Calculated properties

compound  case  functional  remark  result
α-cristobalite SiO2(101) with 4.9 single silanols per nm²  C atom (in C3H10NOSi; bonded to 3 H and Si) of the adsorbed product of the step O-SiMe2(NMe2)* + H2O → O-SiMe(NMe2)(OH)* + CH4 (earlier: SiMe2(NMe2)2 binds at O-H and loses NMe2 as HNMe2), coverage 0.61 per nm²  r2SCAN on r2SCAN+rVV10 geometries  the product may have lower forms  Bader charge of C (ground state) -0.77 e; Bader charge of C (with the core hole, counting its charge) -1.40 e; adsorbate's gain of Bader electrons with the core hole (which overstates the charge transfer) 0.08
(111)-oriented TiN with O on every N site of the next growth layer and H attached to one of every three such O atoms  C atom (in C6H18HfN3; bonded to 3 H and N; one of 6 alike) of the adsorbed product of the step O-H* + Hf(NMe2)4 → O-Hf(NMe2)3* + HNMe2, adsorption density 1.08 nm⁻²  r2SCAN on r2SCAN+rVV10 geometries  an idealized termination; the product may have lower forms  Bader charge of C (ground state) 0.35 e; range of the initial-state C 1s shifts over the like atoms (highest less lowest) 0.07 eV
pristine Ru(0001)  C atom (bonded to 3 C and Ru; one of 2 alike) of intact adsorbed tricarbonyl(2,3-dimethylbutadiene)ruthenium, adsorption density 0.99 nm⁻²  r2SCAN on r2SCAN+rVV10 geometries  at best metastable, as a reacted form is lower  Bader charge of C (ground state) -0.11 e
bare a-InGaZnO<sub>4</sub>  C atom (in C2H3O2; bonded to 2 O and C) of reacted acetic acid (split into C2H3O2 (on In and Zn) and H (on O)), adsorption density 0.86 nm⁻²  r2SCAN on r2SCAN+rVV10 geometries  one small patch, and a learned potential made the glass; other products may be lower  Bader charge of C (ground state) 1.65 e
p(2×1)-O/Mo(110) (0.5 ML, threefold hollow)  C atom (in CH3O3S; bonded to 3 H and S) of reacted MeSO3H (split into CH3O3S (on Mo) and H (on O)), adsorption density 0.89 nm⁻²  r2SCAN on r2SCAN+rVV10 geometries  other products may be lower  Bader charge of C (ground state) -0.15 e
hydroxylated monoclinic HfO2(-111), with 2.3 terminal OH and 2.3 bridging OH per nm²  C atom (bonded to 2 H, C and Ru, and to Hf of the surface) of intact adsorbed (2,4-dimethylpentadienyl)(ethylcyclopentadienyl)ruthenium, coverage 0.76 per nm²  r2SCAN on r2SCAN+rVV10 geometries  -  Bader charge of C (ground state) -0.24 e; Bader charge of C (with the core hole, counting its charge) -1.27 e; adsorbate's gain of Bader electrons with the core hole (which overstates the charge transfer) 0.12
bare Si(100), with buckled dimers (p(2×2))  C atom (bonded to H and 2 C; one of 3 alike) of intact adsorbed pyridine, coverage 0.85 per nm²  r2SCAN on r2SCAN+rVV10 geometries  -  Bader charge of C (ground state) 0.09 e; range of the initial-state C 1s shifts over the like atoms (highest less lowest) 0.28 eV
bare (110) face of RuAl  C atom (bonded to H and 2 C, and to Ru of the surface; one of 2 alike) of intact adsorbed CoCp2, adsorption density 1.00 nm⁻²  r2SCAN on r2SCAN+rVV10 geometries  partly dissociated, with a bond stretched by over 18%; at best metastable, as a reacted form is lower  Bader charge of C (ground state) -0.12 e; Bader charge of C (with the core hole, counting its charge) -1.17 e; adsorbate's gain of Bader electrons with the core hole (which overstates the charge transfer) 0.90
amorphous Al2O3 with 7.2 OH per nm²  C atom (in a molecule with no bond to the surface; bonded to H, N and C; one of 2 alike) of intact adsorbed pyrrole, coverage 0.90 per nm²  r2SCAN on r2SCAN+rVV10 geometries  one small patch, and a learned potential made the glass; the surface is metastable, as it has a lower form; a bond of the surface opens  Bader charge of C (ground state) 0.35 e; Bader charge of C (with the core hole, counting its charge) -0.77 e; adsorbate's gain of Bader electrons with the core hole (which overstates the charge transfer) 0.09; range of the initial-state C 1s shifts over the like atoms (highest less lowest) 0.15 eV
one additional C atom incorporated in an amorphous WSi<sub>2</sub> matrix  in one cell, at the most stable site, with nearby atoms Si 1.96, W 2.07, W 2.09, W 2.11, W 2.11 Å away  DFT (r2SCAN)  a learned potential made the glass  Bader charge of C -1.69 e; rough partial volume of C 5.4 Å³; largest displacement of a host atom (one of Si) 0.33 Å
clean (001) face of TiSi<sub>2</sub> in the C54 structure  C atom (bonded to 3 H and Pt, and to Ti of the surface) of intact adsorbed Pt(MeCp)Me3, adsorption density 0.64 nm⁻²  r2SCAN on r2SCAN+rVV10 geometries  the thin slab distorts; the surface is metastable, as it has a lower form; partly dissociated, with a bond stretched by over 18%; at best metastable, as a reacted form is lower  Bader charge of C (ground state) -0.29 e; Bader charge of C (with the core hole, counting its charge) -1.14 e; adsorbate's gain of Bader electrons with the core hole (which overstates the charge transfer) 0.69
bare NiAl(110)  C atom (bonded to 2 O and C, and to Ni of the surface) of intact adsorbed CF3COOH, coverage 1.08 per nm²  r2SCAN on r2SCAN+rVV10 geometries  -  Bader charge of C (ground state) 0.84 e; Bader charge of C (with the core hole, counting its charge) -0.01 e; adsorbate's gain of Bader electrons with the core hole (which overstates the charge transfer) 0.67
amorphous Si3N4 with 4.3 NH2 and 4.3 NH per nm²  C atom (in C5HF6O2, which has no bond to the surface; bonded to O and 2 C; one of 2 alike) of reacted hexafluoroacetylacetone (enol) (split into C5HF6O2 (with no bond to the surface) and H (on N)), coverage 0.86 per nm²  r2SCAN on r2SCAN+rVV10 geometries  one small patch, and a learned potential made the glass; the surface is metastable, as it has a lower form; other products may be lower; less sure, as electrons probably drifted into a level that the hole pulls down  Bader charge of C (with the core hole, counting its charge) -0.20 e; adsorbate's gain of Bader electrons with the core hole (which overstates the charge transfer) 0.10
NiSi(010) (clean surface, Pnma indexing, b = shortest axis)  C atom (bonded to 3 F and C; one of 2 alike) of intact adsorbed hexafluoroacetylacetone (enol), adsorption density 0.89 nm⁻²  r2SCAN on r2SCAN+rVV10 geometries  the thin slab distorts; the surface is metastable, as it has a lower form  Bader charge of C (ground state) 1.88 e; Bader charge of C (with the core hole, counting its charge) 0.83 e; adsorbate's gain of Bader electrons with the core hole (which overstates the charge transfer) 0.62; range of the initial-state C 1s shifts over the like atoms (highest less lowest) 0.08 eV
pristine W(110)  C atom (bonded to 3 C) of intact adsorbed Ru(EtCp)2, adsorption density 0.88 nm⁻²  r2SCAN on r2SCAN+rVV10 geometries  partly dissociated, with a bond stretched by over 18%  Bader charge of C (ground state) -0.08 e; Bader charge of C (with the core hole, counting its charge) -1.20 e; adsorbate's gain of Bader electrons with the core hole (which overstates the charge transfer) 0.93
pristine Ir(111)  C atom (in C5H5Co; bonded to H, 2 C and Co; one of 5 alike) of reacted CoCp(CO)2 (split into C5H5Co (on Ir) and 2 × CO (on Ir)), adsorption density 0.98 nm⁻²  r2SCAN on r2SCAN+rVV10 geometries  other products may be lower  Bader charge of C (ground state) -0.13 e; Bader charge of C (with the core hole, counting its charge) -1.23 e; adsorbate's gain of Bader electrons with the core hole (which overstates the charge transfer) 0.83
gaseous tris(dimethylamido)(methyl)tin (SnMe(NMe2)3)  C atom (bonded to 3 H and N; one of 6 alike), molecule in vacuo  r2SCAN on r2SCAN+rVV10 geometries  -  Bader charge of C (ground state) 0.35 e; Bader charge of C (with the core hole, counting its charge) -0.74 e; range of the initial-state C 1s shifts over the like atoms (highest less lowest) 0.17 eV